Simulation summary

DFT (r2SCAN) run on Mg3Pd [P63/mmc, #194] finished: bulk modulus = 63 GPa
DFT (r2SCAN) run on LaPtCu [P63/mmc, #194] finished: energy above competing phases = 36 meV/atom, states at Fermi level = 0.59 per eV per atom
r2SCAN+rVV10 with independent particles and HSE06's gap, where absorption reaches 1 per μm run on GeSeS [Pmm2, #25], gap: HSE06, wavelength: 589, thickness: 500 finished: photon energy at which absorption reaches 1 per μm = 1.83 eV
hybrid DFT (HSE06) run on α-CdIn2Se4 finished: computed band gap = 1.82 eV; vs observed: band gap = 1.51 eV (α, indirect, absorption edge)
DFT (r2SCAN) run on NbReCl6 [Fm-3m, #225] finished: volume = 28.6 Å³/atom
mBJ run on Cs4Pb2Sn7 [Imm2] finished: computed excess of the least direct gap over the band gap in mBJ = 0.17 eV
r2SCAN+D4 run on HgIBr [Pnma, #62] finished: volume = 36.5 Å³/atom
r2SCAN+U run on SrCo3I8 [P-3m1, #164] finished: energy of formation = -0.65 eV/atom